formula; case; functional; remark; result
Be substituted at the Mo position in non-crystalline MoN; site average; r²SCAN; "not checked against measurements; a learned potential made the glass"; substitution energy (against bulk Be and bulk Mo) -0.01 eV
P in place of one Ru atom 4.4 Å below the Ru(10-11) surface; -; BEEF-vdW on rescaled rev-vdW-DF2 geometries; the same calculation in rev-vdW-DF2 missed its lab check on pure metals; substitution energy (P taken from gaseous PH3 minus 3/2 H2, Ru returned to solid Ru) 0.30 eV